DFT results

Calculations on Ba2Ag2SeSF2 in P4mm with DFT (r2SCAN) yield an elastic constant (C11) of 102 GPa, an elastic constant (C12) of 30.3 GPa, an elastic constant (C13) of 43.3 GPa, an elastic constant (C33) of 67.6 GPa, an elastic constant (C44) of 31.1 GPa and an elastic constant (C66) of 20.4 GPa.

Calculations on zircon-type TbAsO4 with DFT (r2SCAN) yield a static dielectric constant of 9.2.